ordered W0.5Mo0.5N (P3m1, no. 156), neutral nitrogen monovacancy (V_N) (site 4 of 4), 32 atoms/cell by DFT-PBE -> density of states within about 0.4 eV of the Fermi level 0.417 states/eV per atom
MoTaSe4, niobium-on-tantalum substitution (Nb_Ta) in a sheet, doped with 16.7% niobium by DFT-PBE (remark: doubtful) -> density of states within about 0.4 eV of the Fermi level 0.515 states/eV per atom